First-principles data

ordered Ti0.5Zr0.5N (P-6m2) / DFT-PBE / density of states within about 0.4 eV of the Fermi energy: 0.310 states/eV per atom
MoTaSe4 (P-6m2) / PBE+D3(BJ) / density of states within about 0.4 eV of the Fermi energy: 0.361 states/eV per atom
CoNiSi2Ge2 (P4/mmm), 2 + 2 superlattice / DFT-PBE / density of states within about 0.4 eV of the Fermi energy: 0.276 states/eV per atom
Pd2PbGe (Pmn2_1) / DFT (LDA) / density of states within about 0.4 eV of the Fermi energy: 0.312 states/eV per atom
Co4NiPtCu2 (P2/m), 1 + 1 superlattice / DFT-PBEsol / density of states within about 0.4 eV of the Fermi energy: 1.208 states/eV per atom / spin polarization around the Fermi energy: -66.32 % / maximum atom-resolved spin moment: 1.707 μ_B
TiRuNiAl (P4mm) / DFT (LDA) / density of states within about 0.4 eV of the Fermi energy: 0.493 states/eV per atom
BAlSbAs (Pm), 3 + 3 superlattice / DFT-PBEsol / density of states within about 0.4 eV of the Fermi energy: 0.106 states/eV per atom
InGaAsBi (Pmm2) / DFT-PBE / density of states within about 0.4 eV of the Fermi energy: 0.104 states/eV per atom
Zr2N (P4_2/mnm) / r2SCAN+rVV10 / density of states within about 0.4 eV of the Fermi energy: 0.447 states/eV per atom
Ag2MnCoO4 (P-6m2), 2 + 2 superlattice / DFT-PBEsol / density of states within about 0.4 eV of the Fermi energy: 0.325 states/eV per atom / spin polarization around the Fermi energy: -44.84 % / maximum atom-resolved spin moment: 2.001 μ_B
CaLaPbSn5 (Pmmm), 2 + 2 superlattice / DFT-PBEsol / density of states within about 0.4 eV of the Fermi energy: 0.471 states/eV per atom
BaSrPt2AsP (P3m1), 1 + 1 superlattice / SCAN / density of states within about 0.4 eV of the Fermi energy: 0.505 states/eV per atom
ZrSnSe4 (C2/m) / PBE+D3(BJ) / density of states within about 0.4 eV of the Fermi energy: 0.268 states/eV per atom
A15 Nb3Sb / rSCAN / density of states within about 0.4 eV of the Fermi energy: 0.555 states/eV per atom
ordered Sn0.75Si0.125Ge0.125 (P-4m2), 1 + 1 superlattice / DFT (LDA) / density of states within about 0.4 eV of the Fermi energy: 0.084 states/eV per atom
NbAl5 (P6_322) / LDA (VWN) (remark: doubtful) / density of states within about 0.4 eV of the Fermi energy: 0.499 states/eV per atom
HfZrTi2Si4 (P-1), 2 + 2 superlattice / DFT-PBEsol / density of states within about 0.4 eV of the Fermi energy: 0.353 states/eV per atom
AlZnFe2Co4 (P4/mmm), 1 + 1 superlattice / DFT (LDA) / density of states within about 0.4 eV of the Fermi energy: 0.759 states/eV per atom / spin polarization around the Fermi energy: -22.39 % / maximum atom-resolved spin moment: 2.608 μ_B
TiW2VC2 (Pm) / optB88-vdW / density of states within about 0.4 eV of the Fermi energy: 0.451 states/eV per atom
Mn6InGaC2 (Fm-3m), 1 + 1 superlattice / DFT-PBEsol / density of states within about 0.4 eV of the Fermi energy: 0.916 states/eV per atom / spin polarization around the Fermi energy: -28.80 % / maximum atom-resolved spin moment: 1.397 μ_B
Ag2PdSn (Pmn2_1) / DFT-PBE / density of states within about 0.4 eV of the Fermi energy: 0.348 states/eV per atom
TiTaWVC2 (Pm), 1 + 1 superlattice / DFT-r2SCAN / density of states within about 0.4 eV of the Fermi energy: 0.384 states/eV per atom
MnFeCo (I4mm) / DFT (LDA) / density of states within about 0.4 eV of the Fermi energy: 1.399 states/eV per atom / spin polarization around the Fermi energy: 14.85 % / maximum atom-resolved spin moment: 2.069 μ_B
Nb2Mo4IrPt (Pm) / SCAN / density of states within about 0.4 eV of the Fermi energy: 0.969 states/eV per atom
Hf2CN (C2/m) / DFT-PBEsol / density of states within about 0.4 eV of the Fermi energy: 0.227 states/eV per atom
ordered Mo0.5W0.5Si2 (Pmmn), 2 + 2 superlattice / DFT-PBE / density of states within about 0.4 eV of the Fermi energy: 0.125 states/eV per atom
TaNbW2S4Se4 (Pm), 1 + 1 superlattice / DFT-r2SCAN / density of states within about 0.4 eV of the Fermi energy: 0.393 states/eV per atom
IrCo2Pt (C2/m) / DFT-PBEsol / density of states within about 0.4 eV of the Fermi energy: 1.287 states/eV per atom / spin polarization around the Fermi energy: -29.01 % / maximum atom-resolved spin moment: 1.728 μ_B
AgCu2Sn (P3m1) / LAK / density of states within about 0.4 eV of the Fermi energy: 0.303 states/eV per atom
TaNbCN (Pm) / revPBE / density of states within about 0.4 eV of the Fermi energy: 0.509 states/eV per atom
NbWTa2S3Te3Se2 (P3m1), 2 + 2 superlattice / DFT-r2SCAN / density of states within about 0.4 eV of the Fermi energy: 0.586 states/eV per atom
CoPtPdNi (Pmmm) / r2SCAN+rVV10 / density of states within about 0.4 eV of the Fermi energy: 0.922 states/eV per atom / spin polarization around the Fermi energy: -68.72 % / maximum atom-resolved spin moment: 2.293 μ_B